α-cristobalite SiO2(101) with 4.9 single silanols per nm², band of the Si-O stretch of O bonded to Hf and Si (mixed with the Hf-O stretch of O bonded to Hf and Si; one mode per cell) at the reacting site after the step O-Hf(NEtMe)(OH)2* + H2O → O-Hf(OH)3* + HNEtMe (earlier: Hf(NEtMe)4 binds at O-H and loses NEtMe as HNEtMe, then H2O replaces the grafted group's NEtMe with OH, releasing HNEtMe (twice)), 1.6 nm² cell / r2SCAN+rVV10 (remark: not checked against measurements; the product may have lower forms) / infrared intensity (per cell, field normal to the surface): 340 km/mol
fluorinated (-111)-oriented surface of monoclinic-phase HfO2 with fluorine at 18.3 atoms per square nanometre, one impact of a neutral 50 eV Ar atom, 75° off-normal incidence, trajectory 1.62 Å from F sitting 0.6 Å above the top and 1.93 Å from F sitting 1.8 Å above the top, 0 K substrate, depths referenced to the uppermost host atom, positive downward, negative above it / r2SCAN molecular dynamics (remark: one trajectory, not a mean) / kinetic energy of the projectile (at 0.8 fs): 50.02 eV / kinetic energy of the projectile (at 5 fs): 50.01 eV / kinetic energy of the projectile (at 9.2 fs): 50.01 eV / kinetic energy of the projectile (at 13.4 fs): 50.02 eV / kinetic energy of the projectile (at 17.6 fs): 50.03 eV / kinetic energy of the projectile (at 21.7 fs): 49.93 eV